According to HSE06, L12 ZnPt$_3$ has a density of states within about 0.2 eV of the Fermi level of 0.602 states/eV per atom and a mean Fermi velocity of 6.132 10⁵ m/s. According to PBEsol, tetragonal ScRhAu$_2$ [P4/mmm, no. 123] (uniaxially strained by +1.5% along [110]) has a calculated band gap of 0.00 eV. At the r²SCAN-L level, Zn2WMoN4 [P-6m2] shows a mean electron mass of 0.51 m_e. At the PBEsol level, rhombohedral Cu$_3$NbS$_3$Se [R3m, no. 160] shows a bulk modulus of 45 GPa. At the r2SCAN level, tetragonal BaRhCoSb$_2$ [I$\bar{4}$m2, no. 119] shows a density of 7.479 g/cm³, a mean distance to the nearest neighbour of 2.794 Å, a lattice constant a of 4.549 Å, a lattice constant c of 11.65 Å and a mean distance from the Sb site to its 4 nearest neighbours of 2.585 Å. At the LDA level, hexagonal RbZnSb [P6$_3$/mmc, no. 194] shows an energy of formation of -0.38 eV/atom. According to HSE06, rhombohedral PdAl$_4$Si [R$\bar{3}$m, no. 166] has a calculated band gap of 0.00 eV. At the HSE06 level, vanadium aluminum carbide MAX phase ((11$\bar{2}$0) in-plane biaxial strain of -1.5%) (remark: without LO-TO splitting) shows a top optical phonon of 740 cm-1. According to PBEsol, monoclinic AgZnInS$_3$ [Cm, no. 8] (remark: doubtful: it relaxed to a cell whose proportions differ from the given one's by over 8%) has a volume of 22.2 Å³/atom. At the r2SCAN level, orthorhombic Al$_4$N$_2$PAs [Pmm2, no. 25] shows an energy of formation of -0.79 eV/atom. At the PET-OMat-S (machine-learned potential) level, cubic TiMnRhSn [F$\bar{4}$3m, no. 216] shows a volume of 15.0 Å³/atom. At the HISS+SOC level, double perovskite Ba$_2$InSbO$_6$ shows a calculated smallest direct gap of 4.051 eV.